HSE06 on r2SCAN geometries gives a Ga atom (bonded to 4 O; 3.22 Å from the defect) at an O vacancy holding one H (charge +1; as H on metal; the missing O was bonded to 3 Ga; nearest metals Ga at 1.7 Å, Ga at 1.9 Å, Ga at 2.8 Å, Ga at 2.9 Å and Ga at 3.2 Å) in a-Ga2O3 (remark: such values missed their lab check; a learned potential made the glass) a quadrupole coupling C_Q of ⁷¹Ga of 18.0 MHz.
PBEsol predicts that Cu diffusion along the coincidence interface of Rh(111) with O-terminated α-quartz SiO2(0001) (matched at 13:4 surface cells, rotated by 13.9°, SiO2 strained by -1.5% and -1.5%) (remark: the same calculation in r2SCAN missed its lab check; an idealized interface) has a segregation energy from its most stable site in bulk Rh (negative if bound) of -0.62 eV.
r2SCAN+rVV10 gives α-quartz SiO2(10-10) with 7.6 vicinal silanols per nm², after adsorbing 1.5 HF per nm² (periodic surface cell, 1.31 nm² in area) a mean Bader charge (added H bonded to 1 O) of 0.60 e and a mean H-O bond length (added H bonded to 1 O) of 0.966 Å.
HSE06 gives H_i near the interfaces of the Hf0.5Zr0.5O2/SiO2/Si(001) stack (depth 0.7 Å in the amorphous SiO2, from interface 2 (the first interface between SiO2 and Hf0.5Zr0.5O2), 1 O neighbours in charge state +1, 1 Si in charge state -1) (remark: one site in one model; includes a wider rearrangement of the stack; its depth differs with its charge; this method missed its lab check; includes rebonding) a mass-weighted displacement ΔQ between the charge states (+1/-1) of 13.5 amu^½ Å.
ωB97X-D3(BJ) predicts that the pre-reaction complex of Pt(acac)2 with CH3CH(CH3)OH in the gas-phase protolysis giving Pt(CH3CH(CH3)O)(acac) and Hacac (singlet; Hacac: acetylacetone (enol), acac: acetylacetonate) has a H-O distance (bond that the reaction forms) of 2.19 Å and a H-O Mayer bond order (bond that the reaction forms) of 0.00.
r2SCAN gives an O atom (bonded to 3 In; 3.00 Å from the defect) at an O vacancy (charge +2; the missing O was bonded to 4 In; nearest metals In at 2.4 Å, In at 2.4 Å, In at 2.6 Å, In at 2.7 Å and In at 3.6 Å) in amorphous In-Zn-O with In:Zn = 5:1 (remark: such values missed their lab check; a learned potential made the glass) a quadrupole coupling C_Q of ¹⁷O of 4.20 MHz and a field-gradient asymmetry η of 0.81.
transition-state theory on HSE06-D3(BJ)//r2SCAN+rVV10 gives the etch step Br2(g) → Br (on a further Si) + Br (on a further Si), with the surface's Si-Si parted (the first reaction of Br2 near the Si-Si back bond of (*Si)SiF3; once the site has reacted with 2 F2) on (100) silicon with a 2×1 dimer reconstruction and every dimer atom singly F-terminated (simulation box with 1.18 nm² in-plane area) (remark: r2SCAN+rVV10 missed its lab check on barriers; another bond may react more easily) a log10 of the rate of crossing the barrier in s⁻¹ (from the gas at 1 Torr, per free site, 25 °C) of -3.9, a log10 of the rate of crossing the barrier in s⁻¹ (from the gas at 1 Torr, per free site, 250 °C) of -1.4, a log10 of the rate of crossing the barrier in s⁻¹ (from the gas at 1 Torr, per free site, 600 °C) of 0.0, a log10 of the rate constant of crossing the barrier in s⁻¹ (from the adsorbed state, 25 °C) of 2.4, a log10 of the rate constant of crossing the barrier in s⁻¹ (from the adsorbed state, 250 °C) of 6.5 and a log10 of the rate constant of crossing the barrier in s⁻¹ (from the adsorbed state, 600 °C) of 8.7.
HSE06 on r2SCAN geometries predicts that an O atom (bonded to 2 Ga and 1 Zn; 3.46 Å from the defect) at an O vacancy with one H 3.8 Å away (charge -1; as H on metal; the missing O was bonded to 3 Ga; the metals nearest to the vacant site are Ga at 1.4 Å, In at 2.1 Å, Zn at 2.4 Å, Ga at 3.3 Å and Ga at 3.4 Å) in amorphous In-Ga-Zn oxide (In:Ga:Zn = 1:3:2) (remark: such values missed their lab check; a learned potential made the glass; metals trap two of the electrons, and in HSE06 such forms are almost never as stable as charge +1) has a quadrupole coupling C_Q of ¹⁷O of 5.83 MHz.